Simulation summary

Formula  Space group  Theory  Result
CuF2  Pbcn, No. 60  r2SCAN shifted to the HSE06 gap  refractive index na at 589 nm 1.66; nb(589 nm) 1.70; index of refraction along c at a wavelength of 589 nm 1.57
C22H20B2F8N4  P-1, No. 2  r2SCAN+rVV10 shifted to the HSE06 gap  n at 589 nm along the indicatrix axis 41° from the crystallographic c axis 1.48; refractive index n at 26° from [010] (λ = 589 nm) 1.86; index of refraction at 589 nm along a principal axis tilted 41° from a 2.11